Relaxed structures from a DFT study of the gas-phase abstraction Al(CH3CH(CH3)O)(CH3)2 + CF3 → Al(CH3CH(CH3)O)(CH2)(CH3) + CHF3

They can include metastable forms and fragments. Learned potentials proposed many of the starting structures.

The reactants' complex (1 Al, 6 C, 3 F, 13 H and 1 O atoms, doublet), relaxed in ωB97X-D3(BJ):
24
pbc="F F F"
Al -0.227 0.837 0.933
C -1.605 1.836 -0.026
H -2.49 2.024 0.605
H -1.943 1.324 -0.942
H -1.219 2.824 -0.334
C 0.199 1.079 2.818
H -0.708 1.182 3.436
H 0.79 2.001 2.965
H 0.795 0.242 3.215
C 1.581 0.499 -2.109
H 2.623 0.512 -1.751
H 1.155 1.506 -1.973
H 1.582 0.271 -3.187
C 0.774 -0.534 -1.327
H -0.271 -0.508 -1.699
C 1.312 -1.949 -1.514
H 2.352 -2.006 -1.156
H 0.711 -2.667 -0.935
H 1.287 -2.247 -2.574
O 0.793 -0.216 0.053
F -2.066 -1.714 0.144
C -1.7 -1.272 1.332
F -0.983 -2.158 1.988
F -2.742 -0.867 2.04
